tetragonal PdPt3Zn4 [No. 123] by DFT (PBEsol) -> density of states within about 0.2 eV of the Fermi level 0.199 states/eV per atom, shear modulus (Hill average) 67.94 GPa, Young's modulus (Hill average) 182.5 GPa, elastic constant C11 310.7 GPa, elastic constant C12 108.5 GPa, elastic constant C13 172.4 GPa
infinite-layer CaCuO2 by MS-PBEl -> density of states within about 0.2 eV of the Fermi level 0.173 states/eV per atom, mean Fermi velocity 6.878 10⁵ m/s